Calculated properties

A sheet of HfSSe (space group C2/m) (3 layers) was studied in HISS, where its conduction-band effective mass equals 0.37 m0.